Simulation summary

formula & space group & case & theory & cell parameter a [Å] & c [Å] & mean dopant-site bond length (CN = 4) [Å] & per-atom volume change ΔV/V$_0$ [%] \\
\hline
trigonal GaAlNAs & P3m1 & Se substitutional on As (Se$_{\mathrm{As}}$), 1 in 9 & PBE & 3.643 & 5.997 & 2.467 & 0.707 \\